With DFT-HSE06, we obtain for a (10-10)-oriented Mg2Pd3Sn surface (P-3m1) (7.8 Å film) a work function Φ of 3.84 eV.
Calculations on the (11-20) surface of Ti2Co2NiSi4 (P-3m1) (7.6 Å film) with DFT-HSE06 yield a work function Φ of 4.44 eV.
Calculations on a (010)-oriented ordered Hf0.5Ti0.5Ni surface (P21/m) (4.0 Å film) with MS1 yield a work function Φ of 4.10 eV.
With DFT-PBEsol, we obtain for the (110) surface of TiTa2Se4 (C2/m) (13.1 Å film) a work function Φ of 4.39 eV.
Calculations on a (001)-oriented MgRhIn2 surface (Cmcm) (12.6 Å film) with DFT (LDA) yield a work function Φ of 3.97 eV.
Calculations on a (110)-oriented CaMgY2 surface (P4/mmm) (7.9 Å film) with WC yield a work function Φ of 2.24 eV.
Calculations on a (001)-oriented Sc2SbSe surface (Pnma) (20.2 Å film) with r2SCAN-L yield a work function Φ of 2.46 eV.
With MS1, we obtain for a (110)-oriented TaCuZn2 surface (P4/mmm) (7.9 Å film) a work function Φ of 4.32 eV.